Computed values

rev-vdW-DF2 on r2SCAN+rVV10 geometries gives the reaction Si-O + HF → Si-F + H-O of one molecule with one Si-O bond in organosilicate glass (SiCOH) with one methyl group to three Si (modelled as Si30C10O55H30) (at one 1.63 Å bond picked for a low transition state, with the attacked Si bonded to 4 O, and the leaving O to 2 Si at an angle of 127° to the bond) (remark: the same calculation in r2SCAN+rVV10 missed its lab check on reaction energies; the glass is a bond-switching model) a reaction energy ΔE referenced to the isolated molecule and the bare glass, negative if favorable of -0.51 eV. optB88-vdW//r2SCAN+rVV10 gives the reaction Mo(NtBu)2(NMe2)2 → Mo(NtBu)2(NMe2)* + NMe2* (Mo(NtBu)2(NMe2)2 = bis(tert-butylimido)bis(dimethylamido)molybdenum) on amorphous MoO3 with 4.1 × 10¹⁴ OH/cm² (model of Mo native oxide) (A = 1.46 nm² per cell) (remark: not checked against measurements; one patch of a glass that a learned potential made) a ΔE_r for forming the adsorbed products from the non-interacting reactants of -2.04 eV. r2SCAN+rVV10//rev-vdW-DF2 predicts that surface decomposition of Ti(C2H5)Cl3* to Ti(C2H4)Cl3* + H* on the Al termination of Al3Ti(110) (remark: this method puts whole depositions too far uphill) has a ΔE_rxn (species adsorbed separately) of 0.38 eV. optB88-vdW//rev-vdW-DF2 gives the reaction CH3CHCH2* → CH3CHCH* + H* on Hf/N-terminated HfN(100) (remark: not checked against measurements; the program warned about an electronic state) a ΔE_rxn (species adsorbed separately) of 0.11 eV. r2SCAN+rVV10//rev-vdW-DF2 gives the reaction Ru(acac)* → Ru(CH3C(O)CC(CH3)O)* + H* on Al-terminated RuAl(100) (acac: acetylacetonate) (remark: this method puts whole depositions too far uphill) a ΔE_rxn (species adsorbed separately) of 0.93 eV. r2SCAN+rVV10//rev-vdW-DF2 gives the reaction Mo(N(CH3)2)(NH)* → Mo(HN(CH3)2)N* on Mo/N-terminated β-Mo2N(001) (remark: this method puts whole depositions too far uphill; the program warned about an electronic state) a ΔE_rxn (species adsorbed separately) of 0.71 eV. rev-vdW-DF2//r2SCAN+rVV10 predicts that the reaction [C4H10O3P]H* + MoO2Cl2 → [C4H10O3P]MoO2Cl* + HCl at a full inhibitor layer of butylphosphonic acid (bound by BuPO3H2 + OH* → PC4H10O3* + H2O; 4.5 per nm²) on hydroxylated m-ZrO2(-111) with 4.5 bridging OH/nm² (A = 1.33 nm² per cell) (remark: not checked against measurements; a chelated product may be lower; the reference layer relaxed to a lower form) has a ΔE_r for forming the adsorbed products from the non-interacting reactants of -0.11 eV. optB88-vdW//rev-vdW-DF2 predicts that the reaction HCO* → CH* + O* on Mo(111) (remark: not checked against measurements) has a ΔE_rxn (species adsorbed separately) of -1.49 eV. rev-vdW-DF2 predicts that the elementary step *SiHI → *SiI + *H on the Si/Ti-terminated (131) facet of TiSi2 (C54 structure, a < b < c) (remark: not checked against measurements; the surface itself rearranges) has a ΔE_rxn (species adsorbed separately) of 0.64 eV. r2SCAN+rVV10//rev-vdW-DF2 predicts that the isomerization of adsorbed cyclo[BBB] to adsorbed open-chain BBB on the (0001) surface of ruthenium (remark: not checked against measurements) has a ΔE_rxn (species adsorbed separately) of -0.93 eV. rev-vdW-DF2 gives surface decomposition of SiF2N(CH3)2* to SiFN(CH3)2* + F* on the Si termination of CoSi2(111) (remark: not checked against measurements) a ΔE_rxn (species adsorbed separately) of 0.79 eV. r2SCAN on r2SCAN+rVV10 geometries predicts that the reaction Si-H + HBr → Si-Br + H2 of one molecule with one Si-H bond in hydrogenated silicon nitride glass (SiN:H, H atomic fraction 20%) represented by Si44N62H26 (r(Si–H) = 1.47 Å, one bond selected for low E_TS, attacked Si CN = 1 (H) + 3 (N), leaving H CN = 1 (Si)) (remark: the same calculation in r2SCAN+rVV10 missed its lab check on reaction energies; the glass is a bond-switching model; the molecule splits at another bond first) has a final-state energy relative to the free reactant molecule and pristine glass (by-product in the gas phase, negative if exoergic) of 0.24 eV. optB88-vdW//rev-vdW-DF2 gives Al(C2H5)Cl* dissociation into AlCl* and C2H5* on the Al/Ni-terminated NiAl(110) surface (remark: this method puts whole depositions too far uphill) a ΔE_rxn (species adsorbed separately) of 0.59 eV. rev-vdW-DF2//r2SCAN+rVV10 gives the reaction RuCp2 → C10H9Ru* + H* (by C-H scission, with the H going to the surface's N; RuCp2 = bis(cyclopentadienyl)ruthenium) at a full inhibitor layer of butanal (bound by butanal → C4H7O* + ½ H2; 5.6 per nm²) on bare TiN(100) surface (A = 1.78 nm² per cell) (remark: not checked against measurements; a spectator ligand has slipped on or left its metal; the inhibitors move aside, over an unknown barrier) a ΔE_r for forming the adsorbed products from the non-interacting reactants of 3.09 eV. r2SCAN+rVV10 gives the etch step *IrO2 + *O → IrO3(g) (the Ir is an adatom, and takes O from the terrace) on Ir(111) with 3.9×10¹⁴ cm⁻² O adsorbed on the terrace (surface area of 1.02 nm² per cell) (remark: not checked against measurements) an energy of reaction to the adsorbed products, desorption energy not included of 0.93 eV. RPBE//r2SCAN+rVV10 predicts that the etch step (*Si)2Si(OH)2 + H2O2(g) → (*Si)Si(OH)3 + *Si(OH) (H2O2 breaking the Si-Si back bond; once the site has reacted with 1 H2O) on Si(100) 2×1 with both atoms of every dimer bearing one H (surface area of 1.18 nm² per cell) (remark: not checked against measurements) has an energy of reaction, separated reactants to product of -3.78 eV.